Simulation summary

hexagonal MnBe2 in P63/mmc by DFT-r2SCAN -> D_calc 4.32 g/cc, energy above the lowest-energy combination of other phases -116 meV per atom, atomization energy per atom 3.85 eV per atom, total DOS at the Fermi energy 0.19 per eV per atom [experimental value: density 4.494 g/cm³ (X-ray density)]
V2AlN in P63/mmc, (10-11) surface by DFT-r2SCAN -> surface energy γ 2.06 J m⁻²
hexagonal SrMg5(10-10) in P6/mmm by DFT-r2SCAN -> surface energy γ 0.69 J m⁻²
Li4Ni2Si3O10 in C2/c by r²SCAN+U -> bulk modulus K 93 GPa
tetragonal HfNbO4 in I41md by DFT-r2SCAN -> volume per atom 12.3 A^3/atom
triclinic Pd13B2 in P-1, S in an interstitial position by DFT-r2SCAN -> S binding energy (one added atom) -0.05 eV, ΔV on adding one S atom 19.9 Å3, M_tot(host cell + one S atom) − M_tot(host cell) 0.00 μB
orthorhombic BaAu2SiSe4 in I222 by r²SCANh -> volume per atom 27.8 A^3/atom
monoclinic GaV3O8 in Cm by r²SCAN+U (remark: the magnetic order is undecided) -> net magnetic moment μ 0.17 μB per atom
orthorhombic Zr2Ga3 in Fdd2 by DFT-PBEsol -> ΔEf -0.68 eV per atom
triple perovskite Ba3NiNb2O9(10-11) by DFT-r2SCAN -> surface energy γ 1.17 J m⁻²
rhombohedral BiSbTe3 in R3m by vdW-DF-cx -> D_calc 7.21 g/cc, energy above the lowest-energy combination of other phases -1 meV per atom
monoclinic Cu2HgGeTeSe3(11-1) in Cm by DFT-r2SCAN -> surface energy γ 0.37 J m⁻²
Zr27Ti26C54As in P-1 by DFT-r2SCAN -> ΔEf -0.86 eV per atom
Si2Te3 in P-31m by r²SCAN+D4 -> shear modulus of elasticity 14 GPa, Young modulus 37 GPa
trigonal In2Te in P-3m1 by r²SCAN+rVV10 -> volume per atom 30.3 A^3/atom
monoclinic Ag3In(PO4)2 in C2/m by DFT-HSE06 -> computed minimum vertical gap between the valence and conduction bands 3.29 eV